{"compound": "CH3NC(CH3)(O)NCH3 on Ru(10-15)", "method": "rev-vdW-DF2", "net Bader charge on the adsorbate [e]": -1.12, "work function change on adsorption (one adsorbate per 1.35 nm²) [eV]": -0.51, "highest harmonic wavenumber of the adsorbate [cm-1]": 3073}
{"compound": "AlEt3 adsorbed on α-cristobalite SiO2(101) with 4.9 single silanols per nm²", "system": "coverage 0.61 per nm², intact", "method": "r2SCAN+rVV10", "net Bader charge on the adsorbate [e]": 0.05, "vacuum level shift on adsorption [eV]": 0.22}
{"compound": "SiH3(ads) on F-precovered Mo(110) with an F areal density of 10.7 × 10^14 cm⁻²", "system": "cell cross-section 1.12 nm^2", "method": "rev-vdW-DF2", "remark": "the layer rearranges into a higher form than its reference, and a lower one may exist; an adsorbed state may be short-lived; the layer has a lower arrangement that the search missed", "net Bader charge on the adsorbate [e]": -0.37, "work function change on adsorption [eV]": 0.12, "highest harmonic wavenumber of the adsorbate [cm-1]": 2172}
{"compound": "H2(ads) on I-precovered Ir(111) with an I areal density of 5.8 × 10^14 cm⁻²", "system": "cell cross-section 1.03 nm^2", "method": "rev-vdW-DF2", "remark": "an adsorbed state may be short-lived; only a state on top of the layer, and a chemisorbed one may have been missed", "net Bader charge on the adsorbate [e]": -0.02, "work function change on adsorption [eV]": -0.01, "highest harmonic wavenumber of the adsorbate [cm-1]": 4212}
{"compound": "atomic S/Rh(111), clean surface", "system": "coverage of 1.01 × 10¹⁴ cm⁻²", "method": "r2SCAN+rVV10", "net Bader charge on the adsorbate [e]": -0.29, "work function change on adsorption [eV]": 0.03, "magnitude of the adsorbate's Hirshfeld spin moment [μB]": 0.00}